Calculations on a P4mm PbTiO3(001) slab between two SrO-terminated SrRuO3(001) electrodes held at the same potential (17-cation-layer film, TiO2 termination, SrRuO3 (cubic perovskite) strained to the film lattice, abrupt monodomain model) with r2SCAN+rVV10 (remark: not checked against measurements) yield an electrode ε2 (lower principal value, matched to film, tensile +) of -1.0 % and a higher principal epitaxial strain of the electrode on the film (tensile positive) of -1.0 %.